First-principles data

formula, space group, theory, electron occupation of the 4d subshell per yttrium atom, band center ε_4d − E_VBM of occupied Y states [eV], electron occupation of the 5d subshell per gold atom, band center ε_5d − E_VBM of occupied Au states [eV], electron occupation of the 2p subshell per oxygen atom, band center ε_2p − E_VBM of occupied O states [eV]
YAuOTe, Cmme, r2SCAN meta-GGA, 1.4, -4.55, 9.7, -4.31, 4.9, -4.56